Simulation summary

Task: estimate the HSE06 result for germylrubidium (P2_1/m).
Answer: arithmetic mean of the Voigt and Reuss shear moduli 6.07 GPa, E_VRH 15.19 GPa, Poisson's ratio νH in the Hill approximation 0.251, polycrystalline longitudinal sound velocity 2.577 km s⁻¹, transverse elastic wave velocity in the polycrystal 1.486 km s⁻¹ and ΘD (elastic) 182.6 K

Task: estimate the SevenNet-l3i5 (machine-learned potential) result for MnPt3Cu (Cmcm) (remark: not the ground state).
Answer: arithmetic mean of the Voigt and Reuss shear moduli 77.62 GPa, E_VRH 207.8 GPa, Poisson's ratio νH in the Hill approximation 0.339, polycrystalline longitudinal sound velocity 4.382 km s⁻¹, transverse elastic wave velocity in the polycrystal 2.164 km s⁻¹ and ΘD (elastic) 299.4 K

Task: estimate the r2SCAN result for RuNi3Cu2 (P3m1) (remark: doubtful).
Answer: arithmetic mean of the Voigt and Reuss shear moduli 88.80 GPa, E_VRH 233.3 GPa, elastic tensor component C11 361.7 GPa, elastic tensor component C12 160.7 GPa, elastic tensor component C13 120.0 GPa and elastic tensor component C33 356.7 GPa

Q: What does SevenNet-0 (machine-learned potential) give for ZrIr2Cu (P4/mmm)?
A: The arithmetic mean of the Voigt and Reuss shear moduli is 57.85 GPa, the E_VRH is 160.6 GPa, the elastic tensor component C11 is 304.9 GPa, the elastic tensor component C12 is 191.3 GPa, the elastic tensor component C13 is 210.6 GPa and the elastic tensor component C33 is 316.4 GPa.

Q: What does PBEsol give for Cs2AgCuBr6 (I4/mmm)?
A: The arithmetic mean of the Voigt and Reuss shear moduli is 8.78 GPa, the E_VRH is 22.27 GPa, the elastic tensor component C11 is 38.28 GPa and the elastic tensor component C12 is 20.33 GPa.

Task: estimate the r²SCAN+D3(BJ) result for arsenic monosulfide (C2/m) (remark: doubtful: it relaxed to a cell whose proportions differ from the given one's by over 8%).
Answer: arithmetic mean of the Voigt and Reuss shear moduli 14.05 GPa, E_VRH 34.70 GPa and Poisson's ratio νH in the Hill approximation 0.235

Q: What does PET-OMat-S (machine-learned potential) give for CuNiCo6Al4 (I4/mmm)?
A: The arithmetic mean of the Voigt and Reuss shear moduli is 87.82 GPa, the E_VRH is 225.2 GPa, the highest zone-center phonon frequency of the computed cell is 374.5 cm^-1, the Poisson's ratio νH in the Hill approximation is 0.282, the polycrystalline longitudinal sound velocity is 6.404 km s⁻¹ and the transverse elastic wave velocity in the polycrystal is 3.527 km s⁻¹.

Q: What does SevenNet-l3i5 (machine-learned potential) give for Sr2CaZn9 (C2/m)?
A: The arithmetic mean of the Voigt and Reuss shear moduli is 5.63 GPa, the E_VRH is 16.22 GPa, the Poisson's ratio νH in the Hill approximation is 0.442, the polycrystalline longitudinal sound velocity is 3.148 km s⁻¹, the transverse elastic wave velocity in the polycrystal is 1.017 km s⁻¹ and the ΘD (elastic) is 126.0 K.

Task: estimate the PET-OMAD-S+D3(BJ) (machine-learned potential) result for In2GaAl2Sb5 (I-4m2).
Answer: arithmetic mean of the Voigt and Reuss shear moduli 23.84 GPa, E_VRH 61.81 GPa, elastic tensor component C11 87.58 GPa, elastic tensor component C12 23.41 GPa, elastic tensor component C13 40.71 GPa and elastic tensor component C33 70.39 GPa

Q: What does PET-MAD-S 1.6 (machine-learned potential) give for AuCuIn (I4/mmm)?
A: The arithmetic mean of the Voigt and Reuss shear moduli is 26.71 GPa, the E_VRH is 73.38 GPa, the elastic tensor component C11 is 114.8 GPa, the elastic tensor component C12 is 82.43 GPa, the elastic tensor component C13 is 82.52 GPa and the elastic tensor component C33 is 155.1 GPa.

Task: estimate the PET-OMAD-S (machine-learned potential) result for Sc2In2Al3N7 (R-3m).
Answer: arithmetic mean of the Voigt and Reuss shear moduli 127.6 GPa, E_VRH 320.3 GPa, elastic tensor component C11 413.7 GPa, elastic tensor component C12 146.0 GPa, elastic tensor component C13 95.37 GPa and elastic tensor component C33 460.6 GPa

Task: estimate the Stillinger-Weber (force field) result for Hg2Zn3Se4Te (Imm2).
Answer: arithmetic mean of the Voigt and Reuss shear moduli 22.87 GPa, E_VRH 60.94 GPa, Poisson's ratio νH in the Hill approximation 0.332, polycrystalline longitudinal sound velocity 3.690 km s⁻¹, transverse elastic wave velocity in the polycrystal 1.849 km s⁻¹ and ΘD (elastic) 208.9 K

Task: estimate the MACE-MPA-0 (machine-learned potential) result for V3Cr3W2 (R-3m).
Answer: arithmetic mean of the Voigt and Reuss shear moduli 100.7 GPa, E_VRH 270.8 GPa, highest zone-center phonon frequency of the computed cell 318.3 cm^-1, formation energy referenced to the Im-3m phases of V3W5 and V3Cr5 40.02 meV atom⁻¹, Poisson's ratio νH in the Hill approximation 0.345 and polycrystalline longitudinal sound velocity 6.424 km s⁻¹

Q: What does PBEsol give for AgZnGaS3 (Cm)?
A: The arithmetic mean of the Voigt and Reuss shear moduli is 26.27 GPa, the E_VRH is 70.45 GPa, the Poisson's ratio νH in the Hill approximation is 0.341, the polycrystalline longitudinal sound velocity is 4.861 km s⁻¹ and the transverse elastic wave velocity in the polycrystal is 2.388 km s⁻¹.

Task: estimate the PET-OMat-S (machine-learned potential) result for Ti4NiGaN2 (P-6m2).
Answer: arithmetic mean of the Voigt and Reuss shear moduli 83.40 GPa, E_VRH 213.4 GPa, elastic tensor component C11 281.0 GPa, elastic tensor component C12 91.85 GPa, elastic tensor component C13 110.7 GPa and elastic tensor component C33 263.2 GPa

Q: What does PBEsol give for LaBiTe (Pnma)?
A: The arithmetic mean of the Voigt and Reuss shear moduli is 33.14 GPa, the E_VRH is 83.04 GPa, the Poisson's ratio νH in the Hill approximation is 0.253, the polycrystalline longitudinal sound velocity is 3.473 km s⁻¹, the transverse elastic wave velocity in the polycrystal is 1.997 km s⁻¹ and the ΘD (elastic) is 208.7 K.

Q: What does PET-OMat-S (machine-learned potential) give for Ca3Mg3In2 (P-62m)?
A: The arithmetic mean of the Voigt and Reuss shear moduli is 18.20 GPa, the E_VRH is 45.56 GPa, the elastic tensor component C11 is 56.90 GPa, the elastic tensor component C12 is 18.53 GPa, the elastic tensor component C13 is 22.48 GPa and the elastic tensor component C33 is 38.15 GPa.

Q: What does PET-MAD-S 1.6 (machine-learned potential) give for MoSi3C4 (Pmm2)?
A: The arithmetic mean of the Voigt and Reuss shear moduli is 118.5 GPa, the E_VRH is 299.2 GPa and the Poisson's ratio νH in the Hill approximation is 0.263.

Task: estimate the PET-OMat-S (machine-learned potential) result for CaFe3O4 (Pm-3m).
Answer: arithmetic mean of the Voigt and Reuss shear moduli 35.79 GPa, E_VRH 98.13 GPa, highest zone-center phonon frequency of the computed cell 500.4 cm^-1, Poisson's ratio νH in the Hill approximation 0.371, polycrystalline longitudinal sound velocity 5.975 km s⁻¹ and transverse elastic wave velocity in the polycrystal 2.708 km s⁻¹

Task: estimate the PBEsol result for In2AlPSb2 (I-4m2).
Answer: arithmetic mean of the Voigt and Reuss shear moduli 26.62 GPa, E_VRH 68.43 GPa, elastic tensor component C11 94.73 GPa, elastic tensor component C12 23.69 GPa and elastic tensor component C13 40.93 GPa

Task: estimate the MACE-MPA-0 (machine-learned potential) result for RbLiZnO2 (C2/m).
Answer: arithmetic mean of the Voigt and Reuss shear moduli 18.36 GPa, E_VRH 48.83 GPa and Poisson's ratio νH in the Hill approximation 0.330

Task: estimate the SevenNet-0 (machine-learned potential) result for V5MnFe4 (P4/mmm).
Answer: arithmetic mean of the Voigt and Reuss shear moduli 30.61 GPa, E_VRH 87.41 GPa, elastic tensor component C11 241.2 GPa, elastic tensor component C12 180.7 GPa, elastic tensor component C13 183.2 GPa and elastic tensor component C33 234.8 GPa

Q: What does EAM (force field) give for NiAg2Al4 (I4mm) (remark: doubtful: the cell is unstable against strain in DFT)?
A: The arithmetic mean of the Voigt and Reuss shear moduli is 31.36 GPa, the E_VRH is 85.04 GPa, the elastic tensor component C11 is 164.5 GPa, the elastic tensor component C12 is 68.74 GPa, the elastic tensor component C13 is 83.29 GPa and the elastic tensor component C33 is 104.0 GPa.

Task: estimate the PET-MAD-S 1.6 (machine-learned potential) result for Ti5Al (Cmmm).
Answer: arithmetic mean of the Voigt and Reuss shear moduli 48.16 GPa, E_VRH 124.5 GPa, Poisson's ratio νH in the Hill approximation 0.292, polycrystalline longitudinal sound velocity 6.136 km s⁻¹, transverse elastic wave velocity in the polycrystal 3.325 km s⁻¹ and ΘD (elastic) 430.3 K

Task: estimate the PET-OMAD-S (machine-learned potential) result for B2 PdAl.
Answer: arithmetic mean of the Voigt and Reuss shear moduli 53.39 GPa, E_VRH 143.5 GPa, elastic tensor component C11 190.7 GPa, elastic tensor component C12 134.9 GPa, elastic tensor component C44 82.28 GPa and Poisson's ratio νH in the Hill approximation 0.344

Task: estimate the MACE-MPA-0 (machine-learned potential) result for LaMn12 (I4/mmm).
Answer: arithmetic mean of the Voigt and Reuss shear moduli 77.23 GPa, E_VRH 192.8 GPa, elastic tensor component C11 211.7 GPa, elastic tensor component C12 70.71 GPa, elastic tensor component C13 82.49 GPa and elastic tensor component C33 264.6 GPa

Q: What does PET-MAD-S 1.6 (machine-learned potential) give for InGa4NAs4 (R3m)?
A: The arithmetic mean of the Voigt and Reuss shear moduli is 41.79 GPa, the E_VRH is 105.0 GPa, the elastic tensor component C11 is 136.4 GPa, the elastic tensor component C12 is 42.21 GPa, the elastic tensor component C13 is 35.18 GPa and the elastic tensor component C33 is 149.8 GPa.

Task: estimate the MACE-MPA-0 (machine-learned potential) result for Sn2SiGe (P6_3mc).
Answer: arithmetic mean of the Voigt and Reuss shear moduli 20.28 GPa, E_VRH 53.87 GPa, highest zone-center phonon frequency of the computed cell 316.7 cm^-1, formation energy referenced to the P63/mmc phases of SnGe and SnSi 7.179 meV atom⁻¹, Poisson's ratio νH in the Hill approximation 0.328 and hardness (Vickers, empirical estimate) 3.063 GPa

Task: estimate the SevenNet-l3i5 (machine-learned potential) result for BaTiAsPO8 (P3).
Answer: arithmetic mean of the Voigt and Reuss shear moduli 27.11 GPa, E_VRH 66.73 GPa, highest zone-center phonon frequency of the computed cell 1070 cm^-1, formation energy referenced to the P-3 phases of BaTiAs2O8 and BaTiP2O8 4.255 meV atom⁻¹, Poisson's ratio νH in the Hill approximation 0.231 and polycrystalline longitudinal sound velocity 4.423 km s⁻¹

Task: estimate the PET-MAD-S 1.6+D3(BJ) (machine-learned potential) result for InGa5Se5S (Cm).
Answer: arithmetic mean of the Voigt and Reuss shear moduli 19.70 GPa, E_VRH 49.36 GPa and Poisson's ratio νH in the Hill approximation 0.253

Task: estimate the SevenNet-l3i5 (machine-learned potential) result for TiRu2Ni3Al4 (P4mm).
Answer: arithmetic mean of the Voigt and Reuss shear moduli 61.46 GPa, E_VRH 167.1 GPa, elastic tensor component C11 257.5 GPa, elastic tensor component C12 180.1 GPa, elastic tensor component C13 154.9 GPa and elastic tensor component C33 285.6 GPa

Task: estimate the MACE-MPA-0 (machine-learned potential) result for SrCuMnTe3 (P2_1/m).
Answer: arithmetic mean of the Voigt and Reuss shear moduli 14.57 GPa, E_VRH 38.34 GPa, Poisson's ratio νH in the Hill approximation 0.316, polycrystalline longitudinal sound velocity 3.054 km s⁻¹, transverse elastic wave velocity in the polycrystal 1.586 km s⁻¹ and ΘD (elastic) 173.8 K